Computed values

At the PBEsol on r2SCAN geometries level, the gallium recoil atom in ordered In0.5Ga0.5As (single 13.1 eV PKA trajectory in CuAu-ordered zinc blende, 144-atom cell, T = 0 K, struck atom bonded to 4 As, kicked about 3° off [111] and 5° from the nearest bond, line passing 0.2 Å from the As atom 2.5 Å ahead) (remark: not checked against measurements) shows a maximum potential energy along the trajectory relative to the perfect crystal of 9.04 eV.